Calculated properties

[r²SCAN] tetragonal Bi₂LaO₄Br in #123, +0.8% axial strain in the [100] direction: length of lattice vector c = 9.387 Å, density ρ = 7.813 g/cc, average nearest-neighbor distance = 2.443 Å, minimum distance from Bi to its nearest neighbors = 2.249 Å, longest center-to-vertex distance in the Bi coordination polyhedron = 2.261 Å, strain averaged over the two transverse directions = -0.259 %
[HSE] monoclinic OsRbCsO₂F₄ in #8, -1.5% biaxial strain parallel to (001): calculated bandgap = 3.2 eV
[r²SCAN] tetragonal K₂TeO₄ in #139: directionally averaged hole effective mass (harmonic mean) = 2.209 m_0
[rev-vdW-DF2] tetragonal ZrSnSe₄ in #82: average electron effective mass = 0.70 m_0